Calculated properties

| formula | symmetry | system | method | remark | result |
|---|---|---|---|---|---|
| Zr2Rh25 | Immm, no. 71 | pair in the close arrangement | LDA | - | density of states within about 0.4 eV of the Fermi energy 1.276 states/eV per atom |
| BaSr2CrF8 (110) surface | P-1, no. 2 | 10.6 Å thin film | r2SCAN | - | total magnetic moment per atom 0.33 μ_B/atom |
| PtCuAl | F-43m, no. 216 | - | r²SCAN+SOC | - | density of states within about 0.2 eV of the Fermi energy 0.339 states/eV per atom; ⟨vF⟩ 8.743 10⁵ m/s |
| LaFeSi | P4/nmm | - | PBEsol+U | - | volume 19.2 Å^3/atom |
| RhAg2F8 | C2/m | (100) surface, 9.6 Å film | r2SCAN | doubtful | work function Φ 7.43 eV |
| Hf4RhAu | P4/mmm, no. 123 | neutral point defect V_Hf (12-fold site), 24-atom simulation cell, with respect to the elemental phases | LAK | doubtful: it includes the strain energy of another functional's geometry | formation enthalpy 3.21 eV |
| HfTa5Mo4 (101) surface | P4/mmm, no. 123 | 6.3 Å thin film | HSE06 | - | theoretical band gap 0.00 eV |
| Cu7GaAl4 | P-1, no. 2 | - | r2SCAN | - | volume 12.7 Å^3/atom |
| Cs2InCrBr6 | Fm-3m, no. 225 | neutral point defect O_i, periodic cell with 30 atoms | HSE06 | not the ground state; doubtful: two programs disagree under PBEsol | maximum local spin moment 3.667 μB |
| ordered LiBr0.5I0.5 (010) surface | Cm, no. 8 | 4.3 Å thin film | r²SCAN+D3(BJ)-ATM | - | CBM depth below vacuum 1.66 eV |
| LaRh2Zn5 | Immm, no. 71 | - | PBEsol | - | elastic-constant Debye temperature TD 228.4 K |
| MgHf4Zr5 | P4/mmm, no. 123 | - | HSE06 | - | density of states within about 0.2 eV of the Fermi energy 0.957 states/eV per atom |